Simulation summary

Within SCAN, 1T-NbTe₂ (P3̄m1, no. 164) (uniaxial strain ∥ [11̄00]: -1.5%) is found to have a DOS within ~0.2 eV of EF of 0.632 states/eV per atom and a mean carrier speed at the Fermi energy of 4.598 10⁵ m/s. CaSn2Se3 (P-3m1) was studied in LDA, where its theoretical min. direct gap equals 0.251 eV.